r2SCAN+rVV10 predicts that Ho2Te5O13 (P-1) has an electrons per atom (filled shells, O 2p) of 5.0 and a band centre from the valence band top (filled shells, O 2p) of -2.70 eV.
r2SCAN shifted to the HSE06 gap gives K3Sc2PuS6 (C2/m) a calculated onset above band gap of 0.29 eV, an onset of direct absorption at 10 per μm of 3.31 eV, a direct absorption at 589 nm of 0.00 per μm and an efficiency of an ideal solar cell 0.5 μm thick by direct absorption of 7.8 %.
r2SCAN meta-GGA gives La3Mg2Zn (Cmmm) a volume of 29.6 Å³ per atom.
r2SCAN meta-GGA predicts that Ba6Au5Sb (Immm) has a states at the Fermi level per eV per atom of its element (Ba 5d) of 0.93, a states at the Fermi level per eV per atom of its element (Au 5d) of 0.046, a states at the Fermi level per eV per atom of its element (Sb 5s) of 0.025 and a states at the Fermi level per eV per atom of its element (Sb 5p) of 0.31.
r2SCAN meta-GGA gives Ca2Pt2Ga3Ge (Cm) a mean Bader charge (Ca) of 1.39 e, a mean Bader charge (Pt) of -1.47 e, a mean Bader charge (Ga) of 0.12 e and a mean Bader charge (Ge) of -0.19 e.
r2SCAN meta-GGA gives Zr6AgBi2 (P-62m) an elastic constant (C11) of 182 GPa, an elastic constant (C12) of 81.0 GPa, an elastic constant (C13) of 81.7 GPa, an elastic constant (C33) of 137 GPa and an elastic constant (C44) of 63.6 GPa.
r2SCAN+rVV10 shifted to the HSE06 gap predicts that Cs2CeY2S6 (C2/m) has a calculated onset above band gap of 0.16 eV, an onset of direct absorption at 10 per μm of 3.06 eV, a direct absorption at 589 nm of 0.00 per μm and an efficiency of an ideal solar cell 0.5 μm thick by direct absorption of 8.1 %.
r2SCAN meta-GGA predicts that Co4Ni15Ir (P4/mmm) has a states at Fermi level with spin-orbit coupling of 1.05 per eV per atom and a cohesive energy with spin-orbit coupling of 4.65 eV/atom.
r2SCAN meta-GGA gives Sc3SiN (Pm-3m) a calculated band gap of 0.00 eV.
r2SCAN+U predicts that BaHo2CoO5 (Pnma) (remark: 4f levels left out) has an energy above hull of 0.0 meV/atom, a density of 8.23 g/cm³ and a net moment without 4f moments of 0.00 μB per formula unit.
r2SCAN meta-GGA predicts that NiRuP (F-43m) has a mean Bader basin volume (Ni) of 10.7 Å³, a mean Bader basin volume (Ru) of 15.1 Å³ and a mean Bader basin volume (P) of 12.3 Å³.
r2SCAN+rVV10 gives Tl3Th2PuTe6 (C2/m) a net magnetic moment of 0.58 μB per atom.
r2SCAN+rVV10 predicts that Ba2TiTe4 (P21/m) has a mean electron effective mass of 1.80 electron masses.
r2SCAN meta-GGA gives Ta5NbMn4 (P4/mmm) an electrons per atom (filled shells, Ta 5d) of 4.0, a band centre from the Fermi level (filled shells, Ta 5d) of -2.69 eV, an electrons per atom (filled shells, Nb 4d) of 4.3, a band centre from the Fermi level (filled shells, Nb 4d) of -2.11 eV, an electrons per atom (filled shells, Mn 3d) of 6.0 and a band centre from the Fermi level (filled shells, Mn 3d) of -1.93 eV.
r2SCAN meta-GGA predicts that Ba4PtAg (P4/mmm) has a states at Fermi level with spin-orbit coupling of 0.66 per eV per atom.
r2SCAN meta-GGA predicts that Sc3IrIn2Al3 (P-62m) has a permittivity at 633 nm (ε1) of 3.8 and a permittivity at 633 nm (ε2) of 20.
r2SCAN meta-GGA predicts that AgAsSeS (Pm) has a volume of 22.3 Å³ per atom.
r2SCAN+rVV10 predicts that La2SeS2 (Cmc21) has an elastic constant (C11) of 129 GPa, an elastic constant (C12) of 37.4 GPa, an elastic constant (C13) of 51.3 GPa, an elastic constant (C22) of 128 GPa, an elastic constant (C23) of 50.7 GPa and an elastic constant (C33) of 115 GPa.
r2SCAN meta-GGA gives Y2PdZn (P21/m) a resistivity times mean free path along worst axis of 23.6 ×10⁻¹⁶ Ω m².
r2SCAN+rVV10 predicts that Tl3Np3ZrS8 (R-3m) has a mean Bader charge (Tl) of 0.63 e, a mean Bader charge (Np) of 1.87 e, a mean Bader charge (Zr) of 2.17 e and a mean Bader charge (S) of -1.21 e.
HSE06 hybrid DFT predicts that Li2AgZrF8 (I-4) has a sizes of the largest moments within atomic spheres (Ag) of 0.68 μB.
r2SCAN+U gives Ti15VO24 (P1) a shear modulus of 74.4 GPa, a Young's modulus of 198 GPa, a Poisson ratio of 0.33, a density of 4.44 g/cm³, a hydrostatic bulk modulus of 193 GPa and a universal anisotropy index of 0.20.
r2SCAN meta-GGA predicts that Sr2CuZn5 (Cmcm) has a field gradient Vzz (Cu) of 5.32 ×10²¹ V/m², a field gradient's asymmetry (Cu) of 0.63, a quadrupole coupling size (Cu) of 28.3 MHz and a highest NQR line (Cu) of 15.0 MHz.
r2SCAN meta-GGA predicts that SrPd5Sn2 (Immm) has an elastic constant (C44) of 14.1 GPa, an elastic constant (C55) of 36.5 GPa and an elastic constant (C66) of 10.3 GPa.
r2SCAN meta-GGA gives Sc4Pd7Ge6 (Im-3m) a field gradient Vzz (Sc) of 4.95 ×10²¹ V/m², a field gradient's asymmetry (Sc) of 0.00, a quadrupole coupling size (Sc) of 26.3 MHz, a highest NQR line (Sc) of 5.64 MHz, a field gradient Vzz (Ge) of 4.16 ×10²¹ V/m² and a field gradient's asymmetry (Ge) of 0.00.
r2SCAN shifted to the HSE06 gap gives HfZr2Ni4Sb4 (I-42m) a refractive index at long wavelengths of 4.09, an electronic permittivity of 16.7, a refractive index at 589 nm of 5.32, a birefringence at long wavelengths of 0.018, a birefringence at 589 nm of 0.653 and an onset of direct absorption at 1 per μm of 1.46 eV.
r2SCAN meta-GGA predicts that ZrMoN (P4/nmm) has an elastic constant (C11) of 475 GPa, an elastic constant (C12) of 144 GPa, an elastic constant (C13) of 155 GPa, an elastic constant (C33) of 455 GPa, an elastic constant (C44) of 118 GPa and an elastic constant (C66) of 185 GPa.
r2SCAN+U predicts that BaMo(AsO4)2 (P-3) has a mean Bader charge (Ba) of 1.70 e, a mean Bader charge (Mo) of 2.48 e, a mean Bader charge (As) of 2.82 e and a mean Bader charge (O) of -1.23 e.
r2SCAN+rVV10 shifted to the HSE06 gap predicts that (C4H8O2S2)(C4H6O4) (P-1) has a refractive index at long wavelengths of 1.67, an electronic permittivity of 2.79, a refractive index at 589 nm of 1.69, a birefringence at long wavelengths of 0.149, a birefringence at 589 nm of 0.158 and a Abbe number of 55.
r2SCAN meta-GGA predicts that Cu12Sb3AsS16 (Amm2) has a bulk modulus of 78 GPa.
r2SCAN meta-GGA predicts that Ca3UHf2N6 (C2/m) has a site moments (U) of 0.90 μB.
r2SCAN+rVV10 predicts that C28H22Cl4O4 (P-1) has a mean electron effective mass of 1.60 electron masses.